WV₃ [Fm-3m] | LDA+SOC | volume: 13 Å³ per atom
Li5CuO4 [C2/m], (100) surface, 8.9 Å film | r2SCAN | electron affinity: 4.6 eV
Au₂Pt₂Mg₇ [Imm2], Li_Mg center (next to 1 Au, 8 Mg and 3 Pt), 7.14% Li-doped | LDA | density of states within about 0.4 eV of the Fermi level: 0.338 states/eV per atom
La3YO6 [Cm] | MS-PBEl | mean electron mass: 1.28 electron masses
Hf3ZrNi4Ga2Bi2 [C2] | HSE06 | calculated band gap: 0.5 eV
Ga₂Pt₄HfY [P-6m2], (11-20) surface plane, film thickness 4.3 Å | r2SCAN (remark: doubtful) | density of states within about 0.2 eV of the Fermi level: 0.471 states/eV per atom
SnTi₆Sb₂, thin film exposing the (10-10) face, with a thickness of about 12 Å, orientation given in the ordered crystal's own axes | PBEsol | work function: 3.9 eV
ZnSr₂PAs [Cmc2₁], (110) surface plane, film thickness 12.2 Å | HISS | calculated band gap: 1.4 eV
MgRh2Pt [P4/mmm], Pb substituting for Mg, 1 in 8 | LDA | density of states within about 0.4 eV of the Fermi level: 0.944 states/eV per atom
PdCo₂Ti₂ [P4/mbm], (100) surface plane, film thickness 13.5 Å | r2SCAN | work function: 4.0 eV
GaAlAu₁₀Ca₂ [P-4m2] | PBEsol | energy of formation: -0.5 eV per atom
YCu3Ga2 [Cmmm], Zn substituting for Cu (8-fold site), 1 in 18 | r2SCAN | lattice constant a: 5.196 Å | lattice constant b: 8.763 Å | lattice constant c: 4.092 Å | mean distance from the doped site to its 8 nearest neighbours: 2.552 Å | change in volume per atom: 0.465 %